Calculated properties

| crystal | space group | case | method | remark | isotropic ¹¹⁵In hyperfine coupling a [MHz] | axial ¹¹⁵In hyperfine coupling b (A∥ = a + 2b) [MHz] |
|---|---|---|---|---|---|---|
| bixbyite In2O3 | Ia-3 | Ga on In's site next to Ga on In's site, charge +1, spin 1/2, on the In site with 6 O at a mean 2.18 Å and the In site with 6 O at a mean 2.19 Å, about C1 symmetry, nucleus: In with 6 O at 2.13 to 2.21 Å, 2.19 Å from the atom with the most spin | r2SCAN on HSE06 geometries | the isotropic part lacks core polarization | -118 | -3.34 |
| IGZO (InGaZnO4) | P2/m | Au_{Ga}, Ga and Zn ordered in rows, charge -1, spin 1/2, about Cs symmetry, nucleus: In with 6 O at 2.15 to 2.22 Å, 3.64 Å from the atom with the most spin, mean of 2 alike | r2SCAN on HSE06 geometries | the isotropic part lacks core polarization | -5.14 | 0.60 |
| m-hafnia | - | In_{Hf}-Al_{Hf}, charge -1, spin 1/2, about C1 symmetry, nucleus: In with 6 O at 2.09 to 2.37 Å, part of the defect, 2.66 Å from the atom with the most spin | PBEsol on HSE06 geometries | this charge is never the stable one; the isotropic part lacks core polarization | -23.5 | 4.22 |
| zinc-blende InP | F-43m | C on P's site next to Cd on In's site, charge -1, spin 1/2, about C3v symmetry, nucleus: In with 4 P at 2.55 to 2.56 Å, 4.68 Å from the atom with the most spin, mean of 3 alike | HSE06 | the isotropic part lacks core polarization | -14.9 | -0.37 |
| wurtzite GaN | P63mc | F on N's site next to In on Ga's site, charge +1, spin 1/2, about Cs symmetry, nucleus: In with 3 N at 2.12 Å, part of the defect and with the most spin | DD-PBE0 on HSE06 geometries | this charge is never the stable one; the isotropic part lacks core polarization | 3306 | 117 |